O hop across the O-Si⁴⁺-O unit at site 3 (Si-O-Si bridges of 119° and 126°) in model A of amorphous SiO2 by PET-MAD (a learned potential) => ΔEf referenced to the same atom in the Si crystal 4.37 eV, migration barrier Em 1.45 eV
Ru(11-23) GB with S_i at site 1 and S_i at site 2 by PET-MAD (a learned potential) => mean segregation energy ΔE_seg per point defect -1.68 eV, grain-boundary free volume 1.02 Å